First-principles data

HSE06 run on rhombohedral SrNbO3 (R-3c, rhombohedral) finished: near-Fermi-level density of states (DOS, window half-width ≈ 0.4 eV) = 0.222 states/eV per atom
HSE06+D3(BJ) run on tetragonal ZrTa3Si4Te4 (I4mm, tetragonal), (001) biaxial strain, ε = +2.4% finished: near-Fermi-level density of states (DOS, window half-width ≈ 0.4 eV) = 0.319 states/eV per atom, elastic strain energy = 15.73 meV/atom, average in-plane stress (tensile positive) = 5.066 GPa
PBEsol run on monoclinic BaTiP2 (C2/m, monoclinic) finished: near-Fermi-level density of states (DOS, window half-width ≈ 0.4 eV) = 0.341 states/eV per atom
HSE06 run on trigonal Ge5S2Se6Te2 (P3m1, trigonal) finished: near-Fermi-level density of states (DOS, window half-width ≈ 0.4 eV) = 0.293 states/eV per atom
r2SCAN run on V5MoN6 (P-62m) finished: near-Fermi-level density of states (DOS, window half-width ≈ 0.4 eV) = 0.223 states/eV per atom
r2SCAN run on tetragonal Nb4VCrMn6 (I4/mmm, tetragonal) finished: near-Fermi-level density of states (DOS, window half-width ≈ 0.4 eV) = 0.666 states/eV per atom, ω_max(Γ) of the simulation cell = 318.4 cm-1, ΔH_mix relative to Nb2VMn3 (P4/mmm) and Nb2CrMn3 (P4/mmm) = -0.995 meV/atom
PBEsol run on monoclinic AlB5P5As (Pm, monoclinic), +1% [010] uniaxial strain finished: near-Fermi-level density of states (DOS, window half-width ≈ 0.4 eV) = 0.080 states/eV per atom, elastic strain energy = 0.767 meV/atom, σ (uniaxial, tension positive) = 2.009 GPa
LAK run on fluorite-type LuH2 (Fm-3m) finished: near-Fermi-level density of states (DOS, window half-width ≈ 0.4 eV) = 0.178 states/eV per atom